IrAl (Pm-3m), Ni migration by the vacancy mechanism, on Al's site, paired with a vacancy of Al | RPBE on r2SCAN geometries (remark: not checked against measurements; activation energies built on it missed their lab check) | migration barrier (in all three dimensions): 2.56 eV | top of the highest hop in which the guest moves (above the lowest guest-vacancy pair): 2.56 eV
TaB2 (P6/mmm), Ti migration by the interstitial mechanism | r2SCAN meta-GGA (remark: not checked against measurements; the ideal crystal is unstable in this method) | migration barrier (within the (001) plane): 1.83 eV | migration barrier (in all three dimensions): 1.85 eV | solution energy at the highest saddle (against bulk Ti): 11.09 eV | energy of the true interstitial above the lowest form, where it takes a host atom's site: 0.46 eV | migration barrier as a true interstitial, never resting on a host atom's site: 1.37 eV
Nb4N3 (I4/mmm), Cd interstitial migration | r2SCAN meta-GGA (remark: not checked against measurements) | migration barrier (within the (001) plane): 3.05 eV | upper bound on the migration barrier (in all three dimensions): 3.92 eV | solution energy at the highest saddle (against bulk Cd): 10.29 eV
Os (P63/mmc), V migration by the vacancy mechanism, on Os's site, paired with a vacancy of Os | r2SCAN meta-GGA (remark: not checked against measurements) | migration barrier (within the (001) plane): 3.09 eV | upper bound on the migration barrier (in all three dimensions): 3.15 eV | top of the highest hop in which the guest moves (above the lowest guest-vacancy pair): 1.59 eV | solute-vacancy binding energy (positive if they attract): -0.03 eV
zinc-blende CdTe (F-43m), B migration by the interstitial mechanism, path: the lowest for long-range travel, charge +3 | r2SCAN meta-GGA (remark: not checked against measurements) | migration barrier: 1.05 eV | migration volume (positive if pressure raises the barrier): -20.0 Å³ | slope of the migration barrier with tensile biaxial strain in the (001) plane (minimum over orientations): 27 meV/% | slope of the migration barrier with tensile biaxial strain in the (001) plane (maximum over orientations): 36 meV/% | slope of the migration barrier with tensile strain under uniaxial stress along [110] (minimum over orientations): -11 meV/% | slope of the migration barrier with tensile strain under uniaxial stress along [110] (maximum over orientations): 38 meV/%
diffusion of the pair of substitutional Si and a vacancy on Al sites along the (101)[010] symmetric tilt grain boundary in θ-CuAl2 | DFT (PBEsol) (remark: not checked against measurements; a lower structure of the clean boundary exists) | migration barrier (along [010]): 0.92 eV | migration barrier (along [-101]): 0.92 eV | migration barrier in the easiest direction minus the bulk's: 0.14 eV | migration barrier in the easiest direction minus the bulk's, plus the segregation energy: -0.44 eV
diffusion of the interstitial N along the (112)[1-10] symmetric tilt grain boundary in C11b WSi2 | DFT (PBEsol) (remark: not checked against measurements) | migration barrier (along [1-10]): 0.95 eV | migration barrier (along [11-1]): 1.10 eV | migration barrier in the easiest direction minus the bulk's: 0.10 eV | migration barrier in the easiest direction minus the bulk's, plus the segregation energy: -1.22 eV
TaC (Fm-3m), Cd interstitial migration | PBEsol on r2SCAN geometries (remark: not checked against measurements) | migration barrier (in all three dimensions): 3.30 eV | solution energy at the highest saddle (against bulk Cd): 15.10 eV | energy of the true interstitial above the lowest form, where it takes a host atom's site: 1.57 eV | migration barrier as a true interstitial, never resting on a host atom's site: 1.73 eV
MoN (Pnma), In interstitial migration, cell edges ordered b < c < a | RPBE on r2SCAN geometries (remark: not checked against measurements; the perfect host can distort, which makes this less sure) | migration barrier (along [010]): 3.03 eV | upper bound on the migration barrier (in all three dimensions): 3.14 eV | solution energy at the highest saddle (against bulk In): 13.46 eV | energy of the true interstitial above the lowest form, where it takes a host atom's site: 2.87 eV | migration barrier as a true interstitial, never resting on a host atom's site: 0.60 eV
ZrB2 (P6/mmm), Mn interstitial migration | RPBE on r2SCAN geometries (remark: not checked against measurements) | migration barrier (within the (001) plane): 1.42 eV | migration barrier (in all three dimensions): 1.67 eV | energy of the true interstitial above the lowest form, where it takes a host atom's site: 0.67 eV | migration barrier as a true interstitial, never resting on a host atom's site: 0.74 eV
Pd2Si (P-62m), Pd migration by the vacancy mechanism, self-diffusion | optB86b-vdW on r2SCAN geometries (remark: not checked against measurements; a lower resting form in this method isn't counted; activation energies built on it missed their lab check) | migration barrier (in all three dimensions): 1.02 eV
Ta2AlC (P6_3/mmc), Be diffusing by the vacancy mechanism, replacing aluminum, with an aluminum-site vacancy as its partner | r2SCAN meta-GGA (remark: not checked against measurements; activation energies built on it missed their lab check) | migration barrier (within the (001) plane): 0.69 eV | top of the highest hop in which the guest moves (above the lowest guest-vacancy pair): 0.58 eV
Ni2Si (Pnma), Pd diffusing by the vacancy mechanism, at a Ni lattice site with a paired Ni vacancy, cell axes ordered b < a < c | PBEsol on r2SCAN geometries (remark: not checked against measurements; activation energies built on it missed their lab check) | migration barrier (along [010]): 1.37 eV | upper bound on the migration barrier (within the (100) plane): 1.37 eV | upper bound on the migration barrier (in all three dimensions): 1.63 eV | top of the highest hop in which the guest moves (above the lowest guest-vacancy pair): 0.92 eV
Ta4N5 (I4/m), Ti migration by the interstitial mechanism | optB86b-vdW on r2SCAN geometries (remark: not checked against measurements) | migration barrier (along [001]): 5.23 eV | upper bound on the migration barrier (in all three dimensions): 5.45 eV | solution energy at the highest saddle (against bulk Ti): 3.86 eV
ZrC (Fm-3m), Bi diffusing by the vacancy mechanism, replacing carbon, with a carbon-site vacancy as its partner | r2SCAN meta-GGA (remark: not checked against measurements; activation energies built on it missed their lab check) | migration barrier (in all three dimensions): 3.65 eV | top of the highest hop in which the guest moves (above the lowest guest-vacancy pair): 2.77 eV
cubic ZnS, Ga interstitial migration, path: the lowest for long-range travel, charge +3 | HSE06 hybrid DFT (remark: not checked against measurements) | migration barrier: 2.08 eV